Computed values

1. orthorhombic MgCoGa (Imma, No. 74): r²SCAN computed E_gap 0.00 eV
2. monoclinic Ra₂MoF₈ (C2/m, No. 12): r2SCAN+U net spin moment 0.18 Bohr magnetons per atom
3. tetragonal ScMg₂Pt₉ (P4/mmm, No. 123): r²SCAN shortest Mg–Pt distance 2.77 Å, shortest Pt–Pt distance 2.78 Å, shortest Sc–Pt distance 2.79 Å
4. HfNbMo2 (P4/mmm): r²SCAN elastic stiffness C11 285 GPa, elastic stiffness C12 157 GPa, elastic stiffness C13 136 GPa, elastic stiffness C33 281 GPa, elastic stiffness C44 26.0 GPa, elastic stiffness C66 28.7 GPa
5. monoclinic Ag₅Zn₂ (C2/c, No. 15): r²SCAN free-carrier plasma energy without interband screening 7.71 eV, lowest of the three principal unscreened plasma energies 6.63 eV, energy of the lowest plasmon mode 7.46 eV, localised surface plasmon Q factor (−ε1/ε2) for 633 nm light 4.1, fraction of incident sunlight absorbed by an opaque specimen 13 %, fraction of daylight transmitted by a 10-nm-thick film 40 %
6. BiMgO(PO4) (P21/c): r2SCAN shifted to the HSE06 gap direct absorption onset at α = 1 μm⁻¹ 5.57 eV, computed absorption onset energy minus bandgap 0.20 eV, direct absorption onset at α = 10 μm⁻¹ 5.79 eV, 589 nm absorption coefficient due to k-conserving transitions 0.00 per μm, ideal solar cell efficiency for a 0.5 μm thick absorber with direct absorption only 0.0 %
7. tetragonal RbNa₂CuS₂ (I4/mmm, No. 139): r2SCAN+rVV10 shifted to the HSE06 gap direct absorption onset at α = 1 μm⁻¹ 3.86 eV, computed absorption onset energy minus bandgap 0.72 eV, direct absorption onset at α = 10 μm⁻¹ 4.49 eV, 589 nm absorption coefficient due to k-conserving transitions 0.00 per μm, ideal solar cell efficiency for a 0.5 μm thick absorber with direct absorption only 0.3 %
8. tetragonal Sc₂NbRu₅Si₂ (P4/mbm, No. 127): r²SCAN volume per atom 15.3 Å^3/atom
9. GdTa3O9 (Pnma): r²SCAN elastic stiffness C11 368 GPa, elastic stiffness C12 99.9 GPa, elastic stiffness C13 127 GPa, elastic stiffness C22 439 GPa, elastic stiffness C23 57.5 GPa, elastic stiffness C33 306 GPa
10. monoclinic Bi₂SbS₄I (C2/m, No. 12): r2SCAN+rVV10 effective mass of electrons along the crystallographic b axis 0.14 m0, electron m* (∥ a) 0.18 m0, conduction-band effective mass normal to the (001) plane 0.65 m0
11. monoclinic Ti₂Cr₄C₃As₃ (C2/c, No. 15): r²SCAN N(EF) 0.33 per eV per atom
12. rhombohedral La₄Rh₃ (R-3m, No. 166): r²SCAN free-carrier plasma energy without interband screening 3.20 eV, lowest of the three principal unscreened plasma energies 2.75 eV, energy of the lowest plasmon mode 11.04 eV, fraction of incident sunlight absorbed by an opaque specimen 45 %, fraction of daylight transmitted by a 10-nm-thick film 26 %, hyperbolic spectral bandwidth Δ(ħω) 0.00 eV